According to r²SCAN, tetragonal Fe3B [I-4] has a magnetic moment of 1.82 Bohr magnetons per atom.